First-principles data

We ran r2SCAN+rVV10 on HfGeF$_{8}$ (C2/c, #15) and found that its magnetic moment is 0.00 μB per atom.
When kalsilite (AlKSiO$_{4}$) (P6$_{3}$, #173) is calculated with r2SCAN0, the magnetic moment is 0.00 μB per atom.
When NO3I (P21) is calculated with r2SCAN+D4, the magnetic moment is 0.00 μB per atom.
We ran r2SCAN on pyrite-type PtP$_{2}$ (Pa-3, #205) and found that its magnetic moment is 0.00 μB per atom.
When MoK$_{4}$O$_{4}$ (P-1, #2) is calculated with r2SCAN, the magnetic moment is 0.00 μB per atom.
When SmMg3Rh2Hg2 (P4/mmm) is calculated with r2SCAN (remark: 4f moments left out), the magnetic moment is 0.00 μB per atom.
We ran HSE06 on BaLu2HfO6 (P21) and found that its magnetic moment is 0.00 μB per atom.
We ran r2SCAN on Mg$_{2}$LuTlO$_{5}$ (P6$_{3}$/mmc, #194) and found that its magnetic moment is 0.00 μB per atom.
When TiFeO$_{3}$ (C2, #5) is calculated with r2SCAN+U, the magnetic moment is 0.00 μB per atom.
We ran r2SCAN+rVV10 on I-WCu$_{2}$Se$_{4}$ and found that its magnetic moment is 0.00 μB per atom.
We ran r2SCAN+D4 on CuF$_{2}$ (I4$_{1}$/amd, #141) and found that its magnetic moment is 0.00 μB per atom.
When URh2B2C (I4/mmm) is calculated with r2SCAN (remark: the magnetic order is undecided), the magnetic moment is 0.00 μB per atom.
When Cu$_{3}$LuS$_{3}$ (R-3, #148) is calculated with PBE, the magnetic moment is 0.00 μB per atom.
We ran r2SCAN on Ca2Ti3O8 (C2/m) and found that its magnetic moment is 0.00 μB per atom.
When Os$_{3}$WB (P6$_{3}$/mmc, #194) is calculated with r2SCAN, the magnetic moment is 0.00 μB per atom.
When HfMnF$_{8}$ (C2/c, #15) is calculated with r2SCAN+rVV10, the magnetic moment is 0.00 μB per atom.
We ran r2SCAN on K$_{4}$RbIO$_{6}$ (Cm, #8) and found that its magnetic moment is 0.00 μB per atom.
When CrBaO$_{3}$ (R-3m, #166) is calculated with r2SCAN, the magnetic moment is 0.00 μB per atom.
When Rb$_{3}$B$_{2}$Cl$_{9}$ (P-1, #2) is calculated with r2SCAN+rVV10, the magnetic moment is 0.00 μB per atom.
When ScOF (Pmmn, #59) is calculated with rev-vdW-DF2, the magnetic moment is 0.00 μB per atom.
We ran r2SCAN on Sc$_{2}$LiSbO$_{6}$ (Pmn2$_{1}$, #31) and found that its magnetic moment is 0.00 μB per atom.
We ran r2SCAN+U on Fe$_{4}$CoO$_{8}$ (R3m, #160) and found that its magnetic moment is 0.38 μB per atom.
When TlAu3Se2 (P-3m1) is calculated with r2SCAN+rVV10, the magnetic moment is 0.00 μB per atom.
We ran r2SCAN+rVV10 on BeRbAs (P2$_{1}$/m, #11) and found that its magnetic moment is 0.00 μB per atom.
We ran r2SCAN on CdNa$_{2}$SbS$_{4}$ (P2, #3) and found that its magnetic moment is 0.00 μB per atom.
We ran r2SCAN on alpha′-V$_{2}$NaO$_{5}$ and found that its magnetic moment is 0.00 μB per atom.
When AgNiCl3 (R-3) is calculated with r2SCAN, the magnetic moment is 0.00 μB per atom.
We ran r2SCAN on Cs2CaNiF6 (Fm-3m) (remark: the magnetic order is undecided) and found that its magnetic moment is 0.00 μB per atom.
When ThPt4Ge12 (Im-3) is calculated with PBE, the magnetic moment is 0.00 μB per atom.
When Ba$_{2}$LiNaF$_{6}$ (Fm-3m, #225) is calculated with PBEsol, the magnetic moment is 0.00 μB per atom.
We ran optB86b-vdW on PtCs$_{2}$Te$_{2}$ (Cmcm, #63) and found that its magnetic moment is 0.00 μB per atom.
We ran PBE on HgPrCsSe$_{3}$ (Cmcm, #63) (remark: 4f moments left out) and found that its magnetic moment is 0.00 μB per atom.